Simulation summary

According to r2SCAN with semicore states, a Zn atom (bonded to 5 O at 1.89 to 2.33 Å) in a-InGaZnO4 (cooling rate 3 K/ps) (non-defective cell, melt-quench realization 5) (remark: such values missed their lab check; a learned potential made the glass) has a ⁶⁷Zn quadrupole coupling C_Q (eQV_zz/h) of -31.8 MHz.